Simulation summary

H + Ga(C2H5)3 → H2 + Ga(CH3CH)(C2H5)2 (abstraction, gas phase) was studied in ωB97M-V//ωB97X-D3(BJ) (remark: this method missed its lab check on activation energies), where its ΔH‡(298 K) relative to separated reactants on the doublet surface equals 19.5 kJ/mol. the gas-phase ligand exchange SiHCl3 + Al(N(CH3)2)3 → SiHCl2N(CH3)2 + Al(N(CH3)2)2Cl was studied in PW6B95-D3(BJ)//ωB97X-D3(BJ) (remark: not checked against measurements), where its enthalpic barrier at 298 K from infinitely separated reactants along the singlet reaction path equals -18.2 kJ/mol.